Li4Ta3NbO12 (R3), (10-14) surface by DFT (r2SCAN) -> surface energy 1.02 J/m2
CdCs2SnTe4 (110) surface (I-42m) by DFT (r2SCAN) -> surface energy 0.16 J/m2